First-principles data

the gas-phase dissociation SeCl → Se + Cl by B2GP-PLYP-D3(BJ)//ωB97X-D3(BJ) (remark: not checked against measurements) -> 0 K bond dissociation energy 2.61 eV
reaction CH2Cl2(g) → CH2Cl(g) + Cl(g) by r2SCAN-D4//ωB97X-D3(BJ) (remark: not checked against measurements) -> 0 K bond dissociation energy 3.18 eV
gas-phase MoO2Cl(NH2) fragmentation yielding MoO2Cl and NH2 by PBE0-D3(BJ)//ωB97X-D3(BJ) (remark: not checked against measurements) -> 0 K bond dissociation energy 3.89 eV
the gas-phase dissociation Al(SH) → Al + SH by PBE0-D3(BJ)//ωB97X-D3(BJ) (remark: not checked against measurements) -> 0 K bond dissociation energy 3.83 eV
gas-phase AlH2(OSiH3) fragmentation yielding AlH2 and SiH3O by CCSD(T)//ωB97X-D3(BJ) (remark: not checked against measurements) -> 0 K bond dissociation energy 5.92 eV
the gas-phase dissociation BCl2(SMe) → BCl2 + SMe by B2GP-PLYP-D3(BJ)//ωB97X-D3(BJ) (remark: not checked against measurements) -> 0 K bond dissociation energy 4.39 eV
gas-phase dissociation HNEtMe → CH2NHMe + CH3, parent molecule: ethylmethylamine by CCSD(T)//ωB97X-D3(BJ) (remark: not checked against measurements) -> 0 K bond dissociation energy 3.46 eV
gas-phase dissociation GeH2Et2 → GeHEt2 + H by PBE0-D3(BJ)//ωB97X-D3(BJ) (remark: not checked against measurements) -> 0 K bond dissociation energy 3.46 eV
the gas-phase dissociation GaFI → GaI + F by PBE0-D3(BJ)//ωB97X-D3(BJ) (remark: not checked against measurements) -> 0 K bond dissociation energy 3.24 eV
reaction BH2(PH3)(g) → BH(PH3)(g) + H(g) by r2SCAN-D4//ωB97X-D3(BJ) (remark: not checked against measurements) -> 0 K bond dissociation energy 4.03 eV
reaction SnOBr2(g) → SnOBr(g) + Br(g) by CCSD(T)//ωB97X-D3(BJ) (remark: not checked against measurements) -> 0 K bond dissociation energy 2.46 eV
the gas-phase dissociation BCl2(AsH3) → BCl(AsH3) + Cl by r2SCAN-D4//ωB97X-D3(BJ) (remark: not checked against measurements; a ligand is only loosely held, with no true bond) -> 0 K bond dissociation energy 4.28 eV
gas-phase dissociation AlMe3 → AlMe2 + CH3 by r2SCAN-D4//ωB97X-D3(BJ) (remark: not checked against measurements) -> 0 K bond dissociation energy 3.25 eV
gas-phase dissociation Ni(MeCp)F → NiF + MeCp by r2SCAN-D4//ωB97X-D3(BJ) (remark: not checked against measurements; an electronic state is unsure) -> 0 K bond dissociation energy 3.84 eV
the gas-phase dissociation Ir(SiH3)(CO)4 → Ir(CO)4 + SiH3 by r2SCAN-D4//ωB97X-D3(BJ) (remark: not checked against measurements) -> 0 K bond dissociation energy 2.72 eV
reaction IrF6(g) → IrF5(g) + F(g) by r2SCAN-D4//ωB97X-D3(BJ) (remark: not checked against measurements; includes a large, rough spin-orbit shift) -> 0 K bond dissociation energy 3.67 eV
gas-phase ZrCl2(OH) fragmentation yielding ZrCl2 and OH by r2SCAN-D4//ωB97X-D3(BJ) (remark: not checked against measurements) -> 0 K bond dissociation energy 5.59 eV
gas-phase dissociation Nb(O)Me2 → Nb(O)Me + CH3 by CCSD(T)//ωB97X-D3(BJ) (remark: not checked against measurements; some of this molecule's thresholds have a large triples correction) -> 0 K bond dissociation energy 3.00 eV
the gas-phase dissociation TaCl4(OSiMe3) → TaCl3(OSiMe3) + Cl by ωB97M-V//ωB97X-D3(BJ) (remark: not checked against measurements) -> 0 K bond dissociation energy 3.91 eV
reaction Zn(NiPr2)(g) → Zn(g) + NiPr2(g) by r2SCAN-D4//ωB97X-D3(BJ) (remark: not checked against measurements) -> 0 K bond dissociation energy 0.56 eV
reaction B2(OH)4(g) → HOB(OH)B(O)OH(g) + H(g), parent molecule: tetrahydroxydiboron by r2SCAN-D4//ωB97X-D3(BJ) (remark: not checked against measurements) -> 0 K bond dissociation energy 4.18 eV
gas-phase Sr(OH)2 fragmentation yielding Sr(OH) and OH by B2GP-PLYP-D3(BJ)//ωB97X-D3(BJ) (remark: not checked against measurements) -> 0 K bond dissociation energy 4.41 eV
gas-phase Ru(C6H6)(C4H6) fragmentation yielding Ru(C4H6) and C6H6, ligand: butadiene by ωB97M-V//ωB97X-D3(BJ) (remark: not checked against measurements) -> 0 K bond dissociation energy 2.95 eV
the gas-phase dissociation SnH3(tBu) → SnH2(tBu) + H by ωB97M-V//ωB97X-D3(BJ) (remark: not checked against measurements) -> 0 K bond dissociation energy 3.20 eV
the gas-phase dissociation BCl(OH) → B(OH) + Cl by r2SCAN-D4//ωB97X-D3(BJ) (remark: not checked against measurements) -> 0 K bond dissociation energy 3.54 eV
reaction MoH3(g) → MoH2(g) + H(g) by ωB97M-V//ωB97X-D3(BJ) (remark: not checked against measurements) -> 0 K bond dissociation energy 2.46 eV
reaction GaHF2(g) → GaHF(g) + F(g) by PBE0-D3(BJ)//ωB97X-D3(BJ) (remark: not checked against measurements) -> 0 K bond dissociation energy 5.27 eV
reaction W(O)H2(g) → W(O)H(g) + H(g) by B2GP-PLYP-D3(BJ)//ωB97X-D3(BJ) (remark: not checked against measurements) -> 0 K bond dissociation energy 3.29 eV
gas-phase dissociation AlMe2(OH) → AlMe2 + OH by PBE0-D3(BJ)//ωB97X-D3(BJ) (remark: not checked against measurements) -> 0 K bond dissociation energy 5.37 eV
gas-phase dissociation SiMe(OEt)2 → SiMe(OEt) + OEt by ωB97M-V//ωB97X-D3(BJ) (remark: not checked against measurements; a structure keeps a stray imaginary mode) -> 0 K bond dissociation energy 3.12 eV
the gas-phase dissociation MnO2 → MnO + O by PBE0-D3(BJ)//ωB97X-D3(BJ) (remark: not checked against measurements) -> 0 K bond dissociation energy 3.85 eV
gas-phase dissociation IrCp → Ir + Cp by ωB97M-V//ωB97X-D3(BJ) (remark: not checked against measurements; includes a large, rough spin-orbit shift) -> 0 K bond dissociation energy 2.90 eV